MACE-MPA-0 (machine-learned potential) run on LaBiPbSnO₆ (#146) finished: B0 = 87 GPa
GGA-PBEsol run on VZn₂CdGa₃ (#12) finished: B0 = 99 GPa
PET-OMat-S (machine-learned potential) run on A15 Nb₃Ge finished: B0 = 161 GPa
GGA-PBEsol run on Ta₄W₂Mo₃ (#164) finished: B0 = 257 GPa
PET-OMAD-S (machine-learned potential) run on Zr₅Al (#189) finished: B0 = 95 GPa
r2SCAN+D3(BJ) run on MoVSe4 (Pmma) finished: B0 = 48 GPa
GGA-PBEsol run on Pd₂ZrSi₂ (#139) finished: B0 = 176 GPa
Stillinger-Weber (force field) run on HgZnSe₂ (#8) finished: B0 = 58 GPa